1. CsAgNpSe3 (space group Cmcm, orthorhombic): r2SCAN+rVV10 per-atom electron population of the occupied Cs(5p) states 6.0, centre of gravity of the occupied Cs 5p states with respect to the top of the valence band -8.09 eV, per-atom electron population of the occupied Ag(4d) states 9.7, centre of gravity of the occupied Ag 4d states with respect to the top of the valence band -3.80 eV, per-atom electron population of the occupied Np(6d) states 2.3, per-atom electron population of the occupied Np(5f) states 4.0
2. Ca2Ru2B2C (space group C2/m, monoclinic): DFT (r2SCAN) per-atom electron population of the occupied Ru(4d) states 7.2, band center ε_4d − EF of occupied Ru states -3.60 eV, per-atom electron population of the occupied B(2p) states 2.6, band center ε_2p − EF of occupied B states -2.95 eV, per-atom electron population of the occupied C(2p) states 3.3, band center ε_2p − EF of occupied C states -4.17 eV
3. C12H16Br2MnN8 (space group C2/c, monoclinic): r2SCAN+rVV10 per-atom electron population of the occupied H(1s) states 0.6, centre of gravity of the occupied H 1s states with respect to the top of the valence band -8.08 eV, per-atom electron population of the occupied Br(4p) states 5.7, centre of gravity of the occupied Br 4p states with respect to the top of the valence band -2.31 eV
4. CsRb3Hg4Br12 (space group R32, rhombohedral): r2SCAN+rVV10 per-atom electron population of the occupied Br(4p) states 5.6, centre of gravity of the occupied Br 4p states with respect to the top of the valence band -1.03 eV
5. AcRh2Sn (space group R-3m, rhombohedral): DFT (r2SCAN) per-atom electron population of the occupied Ac(6d) states 2.0, band center ε_6d − EF of occupied Ac states -2.59 eV, per-atom electron population of the occupied Ac(5f) states 0.4, band center ε_5f − EF of occupied Ac states -2.40 eV, per-atom electron population of the occupied Rh(4d) states 8.4, band center ε_4d − EF of occupied Rh states -2.19 eV
6. YScPdCu (space group F-43m, cubic): DFT (r2SCAN) per-atom electron population of the occupied Y(4d) states 2.3, band center ε_4d − EF of occupied Y states -2.29 eV, per-atom electron population of the occupied Sc(3d) states 1.7, band center ε_3d − EF of occupied Sc states -1.97 eV, per-atom electron population of the occupied Pd(4d) states 9.3, band center ε_4d − EF of occupied Pd states -3.57 eV
7. C8H6Br2CuN2 (space group C2/m, monoclinic): r2SCAN+rVV10 per-atom electron population of the occupied Cu(3d) states 9.4, centre of gravity of the occupied Cu 3d states with respect to the top of the valence band -2.28 eV, per-atom electron population of the occupied C(2p) states 2.7, centre of gravity of the occupied C 2p states with respect to the top of the valence band -5.30 eV, per-atom electron population of the occupied N(2p) states 3.5, centre of gravity of the occupied N 2p states with respect to the top of the valence band -5.64 eV
8. CuPt2Te4 (space group Cmmm): r2SCAN+rVV10 per-atom electron population of the occupied Cu(3d) states 9.8, band center ε_3d − EF of occupied Cu states -2.86 eV, per-atom electron population of the occupied Pt(5d) states 8.8, band center ε_5d − EF of occupied Pt states -4.13 eV, per-atom electron population of the occupied Te(5s) states 1.8, band center ε_5s − EF of occupied Te states -12.04 eV